Calculated properties

- hexagonal BGaNP (P-6m2), biaxial ε∥ = +1.2%, (0001) plane: RPBE+D3 E(ε) − E(0) 7.329 meV atom⁻¹, average of the two in-plane principal stresses (tension taken as positive) 6.380 GPa
- Ti3Co3Ge2Si (P-6), +3.6% uniaxial strain along [1-100]: MACE-MPA-0 (machine-learned potential) E(ε) − E(0) 7.437 meV atom⁻¹, uniaxial tensile stress (negative in compression) 4.735 GPa
- trigonal BrI2Na3 (P-3m1), biaxial ε∥ = +1%, (0001) plane: GGA-PBE E(ε) − E(0) 0.330 meV atom⁻¹, average of the two in-plane principal stresses (tension taken as positive) 0.283 GPa
- orthorhombic GeNiTi (Pnma), biaxial ε∥ = +2.4%, (010) plane: PET-OMAD-S (machine-learned potential) E(ε) − E(0) 10.96 meV atom⁻¹, average of the two in-plane principal stresses (tension taken as positive) 5.360 GPa